{"formula": "tetragonal IrMg2H4", "sg": "No. 139", "xc": "a learned potential, on a structure that the potential relaxed and DFT didn't", "V_MLIP (MLIP-relaxed geometry, not DFT-relaxed) [Å^3/atom]": 9.72, "E_f (MLIP energy and geometry, not DFT-relaxed) [eV/atom]": -0.378, "machine-learned force field energy above the hull of competing phases (MLFF-optimised geometry, not optimised by DFT) [meV per atom]": 0.0}
{"formula": "Ti15Ru2Al3", "sg": "P1", "xc": "a learned potential, on a structure that the potential relaxed and DFT didn't", "V_MLIP (MLIP-relaxed geometry, not DFT-relaxed) [Å^3/atom]": 16.44, "E_f (MLIP energy and geometry, not DFT-relaxed) [eV/atom]": -0.220, "machine-learned force field energy above the hull of competing phases (MLFF-optimised geometry, not optimised by DFT) [meV per atom]": 96}